{"formula": "Ru(0001)-(2×2) with 0.25 ML of O in hcp sites", "case": "surface Ru atom (bonded to O and 9 Ru, and to Cl of the adsorbate; 1.1 Å below the adsorbate-free surface's top heavy atom; one of 4 alike) beside reacted PCl3 (split into ClP (on O and Ru) and 2 × Cl (on Ru)), 0.99 nm⁻² coverage", "xc": "r2SCAN+rVV10", "remark": "other products may be lower", "Ru-O bond distance [Å]": 2.03, "shortest Ru-Ru bond distance [Å]": 2.59, "length of the longest ruthenium–ruthenium bond [Å]": 2.86, "surface–adsorbate Ru–Cl bond length [Å]": 2.47}